crystal  case  theory  remark  result
gaseous BF3(SMe2)  name: (dimethyl sulfide)trifluoroboron  CCSD(T)//ωB97X-D3(BJ)  not checked against measurements  vertical ionisation energy (VIE) 10.64 eV; IP_ad (cation is a complex of weakly interacting fragments) 8.86 eV; electron affinity (adiabatic, anion in loosely held pieces) 0.40 eV; vertical detachment energy of the anion (weakly bound fragments) 4.10 eV
gaseous HfCl3(NMe2)  name: trichloro(dimethylamido)hafnium  ωB97M-V//ωB97X-D3(BJ)  not checked against measurements  vertical ionisation energy (VIE) 9.14 eV; adiabatic ionization energy (AIE) 8.55 eV; adiabatic electron affinity 0.60 eV; vertical detachment energy (VDE) of the anion 1.65 eV
gaseous Ge(CH2tBu)Cl3  name: trichloro(neopentyl)germane  ωB97M-V//ωB97X-D3(BJ)  not checked against measurements  vertical ionisation energy (VIE) 10.65 eV; adiabatic electron affinity 1.26 eV; vertical detachment energy (VDE) of the anion 3.11 eV
gaseous TaCl2(OEt)  name: dichloro(ethoxo)tantalum  r2SCAN-D4//ωB97X-D3(BJ)  not checked against measurements  vertical ionisation energy (VIE) 6.78 eV; adiabatic ionization energy (AIE) 6.66 eV; vertical first electron affinity 0.43 eV; adiabatic electron affinity 0.69 eV; vertical detachment energy (VDE) of the anion 0.99 eV